DFT results

GaZn<sub>3</sub>Cu<sub>4</sub>La<sub>2</sub> (P-4m2, No. 115) by LDA -> density of states within about 0.4 eV of the Fermi level 0.647 states/eV per atom